Calculated properties

Within r2SCAN, tetragonal ScZr2Ru3 (P4/mmm) (remark: metallic, and in good metals electrons carry most of the heat) is found to have a ratio of bulk modulus to shear modulus of 2.08, a vl of 5.82 km/s, a transverse acoustic velocity of 3.15 km/s, an average speed of sound of 3.52 km/s, a Debye temperature of 407 K and a minimum lattice thermal conductivity of 1.0 W/mK.
monoclinic Ba2Cu3VS6 (C2/c) was studied in r2SCAN, where its C46 equals -2.7 GPa.
monoclinic Rb2Rh2USe6 (C2/m) was studied in r2SCAN+rVV10, where its energy offset ΔE to the next same-spin valence band equals 0.02 eV.
monoclinic RaLa2Br8 (C2/m) was studied in HSE06, where its calculated minimum direct band gap equals 4.55 eV, its calculated E_gap with SO coupling equals 4.42 eV and its calculated smallest direct gap including spin–orbit coupling (SOC) equals 4.42 eV.
tetragonal CrZrNbO6 (P4_2nm) was studied in r2SCAN+U, where its chromium electric field gradient (Vzz) equals 1.17 ×10²¹ V/m², its chromium electric field gradient (EFG) asymmetry parameter equals 0.38, its unsigned quadrupole coupling constant (QCC) of Cr equals 4.23 MHz, its maximum chromium nuclear quadrupole resonance (NQR) frequency equals 2.17 MHz, its zirconium electric field gradient (Vzz) equals 6.96 ×10²¹ V/m² and its zirconium electric field gradient (EFG) asymmetry parameter equals 0.30.
Within HSE06, monoclinic MnSb2S4 (C2/m) is found to have a calculated minimum direct band gap of 2.07 eV and a calculated E_gap with SO coupling of 1.77 eV. Experimentally, MnSb2S4 (phase not stated) has a band gap of 1.0 eV (600 to 750 K, thermal gap, electrical conductivity).
monoclinic Tl2PbHgO2 (P2_1/m) was studied in r2SCAN+rVV10, where its splitting of the top two valence bands equals 0.57 eV.
Within r2SCAN+rVV10, monoclinic TlTaPS5 (C2/m) is found to have an E_hull of 13 meV/atom, a cohesion energy of 4.40 eV per atom, a volumetric mass density of 4.93 g cm⁻³ and a formation energy with SOC of -0.679 eV per atom.